First-principles data

compound, system, theory, remark, RA_doped − RA_clean [fΩ m²], AR [fΩ m²], mean electron reflectance [%], Landauer conductance per unit cross-sectional area [×10¹⁵ S/m²]
Cu-containing Σ = 17 (530)[001] symmetrical tilt boundary in BCC Mo, "substitutional (Mo replaced), solute loading 1.15 atoms per nm²", LAK + Landauer transport, the same calculation in r2SCAN missed its lab check on pure metals' clean boundaries; may not be converged, -0.079, 0.857, 49.7, 0.5801